r2SCAN meta-GGA run on hexagonal BN, complex of a N-site vacancy and substitutional C on the B site, at the measured lattice, charge -2 (remark: such values missed their lab check, which had only other elements) finished: mean initial-state B 1s binding energy shift of 2 atoms at 2.0 Å from the defect centre, relative to the pristine crystal = -1.91 eV, defect-induced change in the 1s binding energy of one boron atom 2.2 Å from the center of the defect (initial-state model, relative to the perfect crystal) = -1.75 eV, initial-state B 1s core-level binding-energy shift relative to the perfect crystal (single atom 2.5 Å from the defect center, lower value of the 2 inequivalent sites at that distance) = -1.68 eV, B 1s BE shift vs. defect-free bulk in the initial-state approximation (single atom 2.5 Å from the defect centre, higher-valued of 2 environments at this distance) = -0.89 eV, defect-induced change in the 1s binding energy of one boron atom 3.0 Å from the center of the defect (initial-state model, relative to the perfect crystal) = -3.14 eV, defect-induced change in the 1s binding energy of one boron atom 3.2 Å from the center of the defect (initial-state model, relative to the perfect crystal) = -2.06 eV
r2SCAN meta-GGA run on cubic BAs (F-43m), C on As's site next to Si on B's site, charge 0 (remark: such values missed their lab check, which had only other elements; one k-point can split like atoms by about 0.3 eV) finished: mean initial-state B 1s binding energy shift of 3 atoms at 2.2 Å from the defect centre, relative to the pristine crystal = 0.31 eV, mean initial-state B 1s binding energy shift of 3 atoms at 4.5 Å from the defect centre, relative to the pristine crystal = 0.19 eV